First-principles data

Compound	Space group	Case	Theory	Remark	Result
intermetallic TiMo$_{7}$	P4/mmm	biaxially strained by -3% in the (001) plane, cell otherwise fixed	r2SCAN+rVV10	-	density of states N(E) averaged over approximately E$_{F}$ ± 0.2 eV 0.456 states/eV per atom; strain energy 57.73 meV per atom; direction-averaged in-plane stress σ$_{ip}$ (positive for tension) -21.44 GPa
intermetallic NiCu$_{2}$In$_{4}$	R$\bar{3}$m	lattice fixed to that of NiAu$_{2}$In$_{4}$	optB86b-vdW	-	density of states N(E) averaged over approximately E$_{F}$ ± 0.2 eV 0.469 states/eV per atom
intermetallic Pd$_{2}$CuIn	P4/mmm	-	vdW-DF3-opt2	-	density of states N(E) averaged over approximately E$_{F}$ ± 0.2 eV 0.222 states/eV per atom; mean Fermi speed 6.336 10⁵ m/s; direction-averaged Drude plasma frequency 4.824 eV; basal-plane Drude plasma energy ħω_p 4.227 eV; c-axis Drude plasma frequency 5.839 eV; (ρλ)_avg over directions 18.04 10⁻¹⁶ Ω m²
Ta3MoGe2C2	P3m1	-	DFT (r2SCAN)	-	density of states N(E) averaged over approximately E$_{F}$ ± 0.2 eV 0.352 states/eV per atom
tantalum nitride TaN	P$\bar{6}$2m	-	optB86b-vdW	-	density of states N(E) averaged over approximately E$_{F}$ ± 0.2 eV 0.098 states/eV per atom
Hg$_{3}$MgS$_{2}$Se$_{2}$	R3m	-	HSEsol	-	density of states N(E) averaged over approximately E$_{F}$ ± 0.2 eV 0.253 states/eV per atom
rutile WO2	P42/mnm	-0.5% biaxial strain in the (100) plane	TM	-	density of states N(E) averaged over approximately E$_{F}$ ± 0.2 eV 0.244 states/eV per atom; strain energy 0.697 meV per atom; direction-averaged in-plane stress σ$_{ip}$ (positive for tension) -1.798 GPa
intermetallic LaTaNbCu$_{2}$	I$\bar{4}$m2	-	SCAN	-	density of states N(E) averaged over approximately E$_{F}$ ± 0.2 eV 1.234 states/eV per atom
cadmium indium nitride Cd$_{2}$InN	P6$_{3}$/mmc	-	WC	-	density of states N(E) averaged over approximately E$_{F}$ ± 0.2 eV 0.465 states/eV per atom
intermetallic Cu$_{2}$Al	Fm$\bar{3}$m	lattice fixed to that of Au$_{2}$Al	optB88-vdW	-	density of states N(E) averaged over approximately E$_{F}$ ± 0.2 eV 0.461 states/eV per atom; mean Fermi speed 9.782 10⁵ m/s
intermetallic MnCoZn$_{4}$	P4/mmm	-2% uniaxial deformation along [100]	vdW-DF2	-	density of states N(E) averaged over approximately E$_{F}$ ± 0.2 eV 0.580 states/eV per atom; DOS spin polarization near E$_{F}$ -19.83 %; maximum spin magnetic moment on a single atom 2.456 Bohr magnetons
potassium silver bismuth chloride KAgBiCl$_{6}$	C2	-	DFT (r2SCAN)	doubtful: the average over energy may be far from the value at the Fermi level itself, and can even change the other way	density of states N(E) averaged over approximately E$_{F}$ ± 0.2 eV 0.604 states/eV per atom
InSc$_{4}$SiC$_{2}$	P$\bar{6}$m2	-	r2SCAN+SOC	-	density of states N(E) averaged over approximately E$_{F}$ ± 0.2 eV 0.369 states/eV per atom
intermetallic ZnLaPtAu	R3m	lattice fixed to that of MgLaPtAu	vdW-DF-C09	-	density of states N(E) averaged over approximately E$_{F}$ ± 0.2 eV 0.462 states/eV per atom; mean Fermi speed 5.988 10⁵ m/s
Zr6GaSb	Pm-3	-	DFT (LDA)	-	density of states N(E) averaged over approximately E$_{F}$ ± 0.2 eV 1.326 states/eV per atom
intermetallic La$_{2}$Ru$_{2}$Zn	Immm	-	hybrid DFT (HSE06)	-	density of states N(E) averaged over approximately E$_{F}$ ± 0.2 eV 0.401 states/eV per atom